First-principles data

With r2SCAN, we obtain for Re substituting for Sn in rutile SnO2 (net magnetization 0 μB (q = +3), 1 μB (q = +2)) (remark: one charge would lose its carrier to a band; such values missed their lab check) a relaxation energy (charge +3, from the geometry of charge +2) of 0.75 eV, a Huang Rhys factor (charge +3, from the geometry of charge +2) of 18, an effective phonon energy (charge +3, along the +3/+2 configuration coordinate) of 32 meV, a relaxation energy (charge +2, from the geometry of charge +3) of 0.80 eV, a Huang Rhys factor (charge +2, from the geometry of charge +3) of 19 and an effective phonon energy (charge +2, along the +3/+2 configuration coordinate) of 33 meV.

With r2SCAN, we obtain for In substituting for Zn complexed with a H interstitial in wurtzite ZnO (P6_3mc, no. 186) (net spin moment: 1 μB for charge +1, 0 μB for charge 0, metastable defect configuration for charge +1) (remark: one charge is never the lowest (negative U); the pair isn't bound at some charges; such values missed their lab check) a relaxation energy (charge +1, from the geometry of charge 0) of 0.57 eV, a Huang Rhys factor (charge +1, from the geometry of charge 0) of 18, an effective phonon energy (charge +1, along the +1/0 configuration coordinate) of 24 meV, a relaxation energy (charge 0, from the geometry of charge +1) of 0.71 eV, a Huang Rhys factor (charge 0, from the geometry of charge +1) of 18 and an effective phonon energy (charge 0, along the +1/0 configuration coordinate) of 33 meV.

Calculations on C on O's site next to Sn on Hf's site in monoclinic HfO2 (P21/c) (on the O site with 4 Hf neighbours at a mean 2.20 Å, net spin 1 μB at charge -1 and 0 μB at charge -2) with r2SCAN (remark: one charge is never the lowest (negative U); such values missed their lab check) yield a relaxation energy (charge -1, from the geometry of charge -2) of 0.91 eV, a Huang Rhys factor (charge -1, from the geometry of charge -2) of 24, an effective phonon energy (charge -1, along the -1/-2 configuration coordinate) of 30 meV, a relaxation energy (charge -2, from the geometry of charge -1) of 0.93 eV, a Huang Rhys factor (charge -2, from the geometry of charge -1) of 24 and an effective phonon energy (charge -2, along the -1/-2 configuration coordinate) of 32 meV.

Calculations on Ga substituting for Ti in rutile TiO2 (net magnetization 2 μB (q = +1), 1 μB (q = 0)) with HSE06 (remark: depends on the cell's size; from an extrapolated curve; such values missed their lab check) yield a relaxation energy (charge +1, from the geometry of charge 0) of 1.15 eV and a Huang Rhys factor (charge +1, from the geometry of charge 0) of 34.